Compound, Symmetry, System, Theory, Remark, Result, measured
ScGaS3, P3m1, -, PET-OMAD-S+D3(BJ) (machine-learned potential), -, volume 20 Å³ per atom, -
Al2Ti, "Fm-3m, No. 225", -, GGA-PBE, -, computed band gap 0.0 eV, -
W2Mo3, "C2/m, No. 12", "(100)-oriented surface, 6.5 Å slab", LDA, doubtful: it includes the strain energy of another functional's geometry, surface energy 3.6 J/m², -
Na3LiO2, "Pn-3m, No. 224", -, GGA-PBEsol, doubtful: the cell and its end members may not have kept one structure, energy of mixing from Na2O and Li2O in the Fm-3m structure 91.41 meV/atom, -
Ti4Si3Ge, "Fmmm, No. 69", -, GGA-PBEsol, -, density of states within about 0.4 eV of the Fermi level 0.610 states/eV per atom, -
ferroelectric LiNbO3, "R3c, No. 161", -, WC, -, computed band gap 3.4 eV, "optical gap 3.68 eV (direct, stoichiometric composition)"
SnGeSi4, Imm2, -, GGA-PBE, -, electron effective mass 0.29 electron masses, -
SiGe, "P-3m1, No. 164", "Pb-for-Ge substitution (PbGe) (site 2 of 3), 4.17% Pb doping", PBE0, -, computed widest gap near the Fermi level 1.371 eV; computed gap between filled and empty levels 1.371 eV, "Si0.5Ge0.5 (alloy, amorphous): optical gap 1.45 eV (film, hydrogenated a-Si,Ge:H, about 50 at.% Ge, glow discharge, Tauc plot)"
GeSi3, Amm2, "neutral Si vacancy (next to 4 Si), under +0.75% of biaxial strain in the (11-20) plane, 32-atom cell, Ge-rich", PET-OMat-S (machine-learned potential), -, formation energy 3.4 eV, -
CsFe2SiAs, "I4mm, No. 107", -, GGA-PBEsol, -, lowest optical phonon at the zone centre (negative if imaginary) 71.78 cm⁻¹, -
HgAlInS2Se2, "C2, No. 5", -, GGA-PBE, -, computed widest gap near the Fermi level 1.280 eV; computed gap between filled and empty levels 1.280 eV, -
Zr2TiSSe5, "Cm, No. 8", -, PBE+D3(BJ), doubtful, density of states within about 0.2 eV of the Fermi level 0.144 states/eV per atom, -